compound, space group, case, functional, theoretical band gap [eV], experiment
cubic ordered GaP0.875As0.125, F-43m, -, HISS, 2.37, -
hexagonal InNi5, P-62m, -, PBEsol+DMFT, 0.00, -
PbZn3Se3Te, P3m1, on the lattice of CdZn3Se3Te, r2SCAN, 1.02, -
rhombohedral GaNiSb, R-3m, -, PBEsol, 0.00, -
tetragonal In3Ru, P4_2/mnm, [110] axis strained uniaxially by +1.6%, HISS, 0.55, -
TaWGeSi3, P4mm, +1.6% biaxial strain in the (100) plane, PBEsol, 0.00, -
SrAuP, Cmc21, -, HSE06, 0.55, -
trigonal AgScTe2, P3m1, -, HSE06, 1.30, -
tetragonal Pb3Te5Zn2, I-4m2, -, B3PW91, 1.11, -
In2AlPSb2, Cm, at 2 GPa, HSE06, 1.12, -
orthorhombic Al2Ti3Zn, Cmmm, -, HSE12s, 0.00, -
trigonal BaO6SnW, P312, -, DD-RSH-CAM, 5.45, -
rhombohedral S5Se3Sn3Ti, R3m, in the ZrSn3S5Se3 lattice, HSE12s, 0.95, -
rhombohedral ordered Hg0.8Zn0.2S, R3m, -, HSE06, 0.69, -
2H-CSi, P6_3mc, "[11-20], [1-100] shear strain component = +6.75%", HSE06, 2.68, "unstrained CSi (2H, P63mc): band gap 3.3 eV"
tetragonal LaRuSn3, I4mm, -, r2SCAN, 0.00, "LaRuSn3 (Pr3Rh4Sn13 type, Pm-3n): band gap 0 eV (a metal, no gap)"
monoclinic BaCl3S3Sr2Tl3, Cm, -, optPBE-vdW, 2.70, -
Cu3AgGe2Se2Te4, P1, -, HSE06, 0.52, -
tetragonal AuIn5Sc, P4/mmm, -, BEEF-vdW, 0.00, -
tetragonal ordered K0.25Rb0.75MgBi, I4mm, -, PBEsol, 0.38, -
orthorhombic BiPd3, Pmmn, -, HSE06, 0.00, -
cubic AlGeMo6, Pm-3, -, HSE06, 0.00, -
B3AlNSb3, R3m, -, PBEsol, 0.00, -
trigonal Cd3Pd2, P-3m1, -, LAK, 0.00, -